Simulation summary

α-cristobalite SiO2(101) surface with 4.9 single silanol groups per nm², band of the bend of OH bonded to Ru and Si (mixed with the Si-O stretch of O bonded to Ru and Si; one mode per cell) at the reacting site after the step O-Ru(EtCp)* + N2H4 → O-Ru(NHNH2)* + EtCpH (earlier: Ru(EtCp)(dmpd) binds at O-H and loses dmpd as Hdmpd; dmpd = 2,4-dimethylpentadienyl), supercell cross-section 1.6 nm² by r2SCAN+rVV10 (remark: not checked against measurements; the product may have lower forms) -> infrared band strength per cell for out-of-plane polarisation 150 km/mol
fully passivated Si(100)-2×1 with one NH2 on each dimer atom along one side of the row and one H on each along the other, band of the wag of NH2 bonded to Si (the lower in wavenumber of 2 such; one mode per cell) at the reacting site after the step N-H* + MoO2Cl2 → N-MoO2Cl* + HCl, supercell cross-section 1.2 nm² by DFT (PBEsol) (remark: not checked against measurements; the product may have lower forms) -> infrared band strength per cell for out-of-plane polarisation 49 km/mol
β-Si3N4(0001) with 6.0 NH2/nm² and 6.0 NH/nm², band of the antisymmetric Mo-C stretch of C bonded to Mo and O (3 modes per cell) at the reacting site after the step Mo(CO)6 → Mo(CO)5* + CO, supercell cross-section 1.5 nm² by rev-vdW-DF2 (remark: not checked against measurements; the product may have lower forms; less sure, as it couples to atoms that were held) -> infrared band strength per cell for out-of-plane polarisation 3.2 km/mol